Computed values

HISS run on model 2 of the a-SiO2/a-InGaZnO4 interface with a nearby O vacancy and added N, z = 0.5 Å into amorphous SiO2, with z = 0 at interface 2 (remark: one site in one model; includes a wider rearrangement of the stack; an unsure charge correction; the same calculation in HSE06 missed its lab check) finished: transition level above valence band of amorphous InGaZnO4 (+4/+3) = 1.32 eV